DFT results

DFT-r2SCAN predicts that a (10-10)-oriented TaNiSi surface in P-62m (film thickness 15.9 Å) has a work function of 3.92 eV.

MS0 gives the (100) surface of TiWO3 in C2/m (10.4 Å film) a work function of 4.03 eV.

DFT-PBEsol gives a (001)-oriented Co5Pt2 surface in C2/m (film thickness 17.1 Å) a work function of 4.71 eV.

r²SCAN+SOC predicts that a (10-10)-oriented La3RhPt2In3 surface in P-62m (film thickness 13.3 Å) has a work function of 3.02 eV.

PBEsol+SOC predicts that a (0001)-cut slab of CoPd (≈8-Å-thick layer, film plane {111} in the underlying cubic frame, outermost Pd exchanged for Ag) has a work function of 4.71 eV.

vdW-DF2 predicts that a (100)-cut slab of Au2Ag12In5 (approximately 13 Å thick, indexed in the ordered unit cell, with Sn on the outermost In sites) has a work function of 4.58 eV.

DFT-PBEsol gives a (100)-oriented SrAg2GaS4 surface in I-42m (film thickness 16.8 Å) a work function of 5.99 eV.

DFT-HSE06 predicts that the (100) surface of ZrMo4 in I4/m (10.7 Å film) has a work function of 4.31 eV.

DFT-r2SCAN predicts that a (010)-oriented Ti2HfMoC4 surface in C2/m (film thickness 4.6 Å) has a work function of 3.95 eV.

SOGGA predicts that the (10-10) surface of Mg2Y3In in P-3m1 (9.1 Å film) has a work function of 3.31 eV.

DFT-r2SCAN predicts that a (110)-oriented MnRhTe surface in F-43m (film thickness 10.7 Å) has a work function of 4.46 eV.

DFT (LDA) predicts that the (001) surface of ScTi3 in Cmcm (9.3 Å film) has a work function of 4.12 eV.

DFT-HSE06 gives a (10-11)-cut slab of PtAg2 (≈11-Å-thick layer, film plane {511} in the underlying cubic frame, outermost Ag exchanged for Au) a work function of 5.06 eV.

DFT-PBEsol gives a (100)-oriented CeRh2B2C surface in I4/mmm (film thickness 5.7 Å) a work function of 4.13 eV.

v2-sregTM gives a (11-20)-oriented Zr2Nb2C3 surface in R-3m (film thickness 8.0 Å) a work function of 3.35 eV.

DFT-PBEsol gives a (110)-oriented TiWN surface in I41md (film thickness 6.0 Å) a work function of 3.69 eV.

DFT-PBEsol predicts that a (111)-oriented ZrCd3 surface in Pm-3m (film thickness 15.0 Å) has a work function of 3.90 eV.

HISS gives the (11-20) surface of Mn2Fe2Co in R3m (3.6 Å film) (remark: doubtful) a work function of 3.40 eV.

DFT-r2SCAN predicts that a (11-20)-oriented SrCaNi3 surface in P3m1 (film thickness 8.0 Å) has a work function of 2.99 eV.

DFT-PBEsol predicts that a (100)-cut slab of Ti2RuSi2 (approximately 9 Å thick, indexed in the ordered unit cell, with V on the outermost Ti sites) has a work function of 4.67 eV.

v2-sregTM gives a (11-20)-oriented NiAs-type titanium monoselenide surface (film thickness 5.0 Å) a work function of 3.95 eV.

DFT-PBEsol gives a (11-20)-oriented BaPtTe surface in P63/mmc (film thickness 9.2 Å) a work function of 3.04 eV.

DFT-HSE06 gives a (110)-oriented Ni3Sn2Sb surface in Cmcm (film thickness 5.9 Å) a work function of 4.41 eV.

DFT-HSE06 predicts that the (010) surface of Au2ZnAl2 in Pmmn (4.3 Å film) has a work function of 4.39 eV.

DFT-PBEsol gives the (110) surface of Ni2AgCu5 in Pmm2 (6.2 Å film) a work function of 4.95 eV.

DFT-HSE06 predicts that a (001)-cut slab of MoNiB2 (approximately 13 Å thick, indexed in the unit cell of the ordered structure) has a work function of 4.64 eV.

DFT-r2SCAN predicts that the (11-20) surface of PtNi3Cu2Al4 in P3m1 (8.0 Å film) has a work function of 4.68 eV.

AM05 gives a (0001)-oriented MnNi3 surface in P63/mmc (film thickness 6.1 Å) a work function of 4.54 eV.

MS-PBEl gives the (111) surface of Cr2Pt6B in Fm-3m (18.4 Å film) a work function of 5.48 eV.

DFT-HSE06 gives a (101)-oriented LaSc5Zn4 surface in P4/mmm (film thickness 13.1 Å) a work function of 3.56 eV.

vdW-DF-cx gives the (10-11) surface of Ti4C in R-3m (5.1 Å film) a work function of 3.14 eV.

HISS predicts that the (11-20) surface of SrPdAs in P63/mmc (6.4 Å film) has a work function of 3.35 eV.